Calculated properties

F solute at an asymmetric (10 -6 -4 1)/(8 -6 -2 -9) boundary (θ = 70°) in HCP Ru, lowest arrangement found, 7.94 solute atoms per nm² by DFT-r2SCAN (remark: not checked against measurements; the solute changed the boundary's structure; a lower structure may exist) → average segregation energy per solute atom (reference: most stable site in bulk Ru, negative if bound) -3.75 eV